compound, symmetry, case, method, remark, IP [eV]
Na2ZnSiSe4, #82, "(100) facet, t_film = 6.7 Å", DFT-r2SCAN, -, 5.86
sodium carbodiimide, #12, "(100) facet, t_film = 9.5 Å", SOGGA, -, 4.02
calcium fluorotitanate, -, "(001)-oriented film, about 8 Å thick, with hydrogen in place of the outermost fluorine", DFT-r2SCAN, -, 7.28
Ga4AlP5, R3m, "(11-20) surface, 7.7 Å film", AM05, -, 5.30
AuGaS2, #9, "(010) facet, t_film = 4.2 Å", EV93, -, 5.18
CrPd2O6, -, "neutral chromium-on-palladium antisite defect (CrPd) in a sheet, periodic cell with 27 atoms", DFT-HSE06, doubtful, 9.03
Rb2CdF2Cl2, #139, "(100) facet, t_film = 4.6 Å", DFT (LDA), -, 6.49
CaHfO3, R-3, "(11-20) surface, 5.5 Å film", HISS, -, 7.48
full-Heusler Sr2AuBi, -, "(110) facet, t_film = 8.3 Å", DFT-r2SCAN, -, 3.16
ThNiPb, F-43m, "(110) surface, 13.9 Å film", HSEsol+SOC, -, 3.60
BaCaCdAs2, Cmc21, "(110) surface, 8.6 Å film", DFT-HSE06, -, 3.38
GeRhTe3, R-3, "sheet, 2 layers", rMS-RPBEl, -, 4.72
Al4N2PAs, P3m1, "(11-20) surface, 5.3 Å film", DFT-PBEsol, -, 5.27
CaAlAsO, #186, "(11-20) facet, t_film = 9.7 Å", sX-LDA, -, 5.06
Al2AsSb, #156, "(11-20) facet, t_film = 8.3 Å", DFT-HSE06, -, 5.53
BaSnS3, #62, "(001) facet, t_film = 14.5 Å", r²SCAN+D3(BJ), -, 4.92
BiInSe3, #62, "(100) facet, t_film = 9.8 Å", WC, -, 6.01
ZrTi2SiO8, #65, "(100) facet, t_film = 9.5 Å", DFT-HSE06, -, 7.87
copper(II) tetracyanidoborate, -, two-dimensional (2D) nanosheet, DFT-HSE06, -, 10.74
Sn2PtS6, C2/m, "sheet, 1 layer", optB88-vdW, -, 6.62
BeHgS2, I-42d, "(110) surface, 7.7 Å film", PBEsol+D3(BJ), -, 6.13
RuNbO4, #113, "(100) facet, t_film = 9.6 Å", r²SCAN+D3(BJ)-ATM, -, 6.31
NaCN4H3O, Pmma, "sheet, 1 layer", r²SCAN+D3(BJ), -, 6.74
CuAsO2, -, "neutral O vacancy in a sheet, 32-atom cell", DFT-PBEsol, doubtful, 4.55
Ga3Al2NP4, #8, "(010) facet, t_film = 3.7 Å", HISS, -, 6.68
yttrium triiodide, -, "neutral vacant yttrium site (VY) in a sheet, periodic cell with 32 atoms", DFT-HSE06, doubtful, 6.43
TlCdAsBr6, #149, "(11-20) facet, t_film = 13.9 Å", DFT-PBEsol, -, 6.78
Li2TiN2, #164, "(11-20) facet, t_film = 7.6 Å", DFT (LDA), -, 3.96
NbO2I, Pnma, "sheet, 2 layers", TASK, -, 6.00
CdHg2STe2, Imm2, "(100) surface, 8.9 Å film", DFT-HSE06, -, 5.58
Mg2HgZnS4, I-42m, "(100) surface, 14.2 Å film", DFT-HSE06, -, 6.54
Fr2HgF2Cl2, I4/mmm, "(100) surface, 12.4 Å film", DFT-HSE06, -, 6.33